First-principles data

compound & theory & valence offset (film less substrate) [eV] & conduction offset (film less substrate) [eV] \\
\hline
R-3 CaSnO3(10-14) on Pm-3m SrTiO3(110) & r2SCAN+rVV10 with HSE06 band edges & -0.488 & 0.980 \\
antiferroelectric PbZrO3(100)/tetragonal LaCuOSe(102) & r2SCAN+rVV10 with HSE06 band edges & -0.852 & 0.0579 \\
rhombohedral CsICl2(01-12)/rhombohedral Ba3Nb2O8(0001) & r2SCAN+rVV10 with HSE06 band edges & -0.867 & -3.85 \\
trigonal BaMg2Sb2(10-11)/TiO2(100) [P4_2/mnm] & r2SCAN+rVV10 with HSE06 band edges & 3.25 & 1.04 \\
tetragonal BaAu2O4(101)/hexagonal TlInS2(0001) & r2SCAN+rVV10 with HSE06 band edges & -0.938 & 1.28 \\
cubic BaZrO3(110)/cubic BeSe(110) & r2SCAN+rVV10 with HSE06 band edges & -2.57 & -1.22 \\
Pbcm TlF(001) on R-3m MgAl2Se4(0001) & r2SCAN+rVV10 with HSE06 band edges & -0.873 & 0.663 \\
Pm-3m BaZrO3(100) on P42/mnm GeO2(100), fit 2 & r2SCAN+rVV10 with HSE06 band edges & 2.65 & 3.58 \\
CaFe2O4-type SrY2O4(001)/α-Ge3N4(10-10) & r2SCAN+rVV10 with HSE06 band edges & -1.34 & 0.137 \\
α-CaF2(111)/rhombohedral NaYS2(0001) & r2SCAN+rVV10 with HSE06 band edges & -4.56 & 1.75 \\
InSe(0001) [P-6m2]/tetragonal BaHI(001) & r2SCAN+rVV10 with HSE06 band edges & 0.608 & -1.78 \\
tetragonal NiF2(100)/tetragonal Ca4Sb2O(001) & r2SCAN+rVV10 with HSE06 band edges & -3.55 & 1.07 \\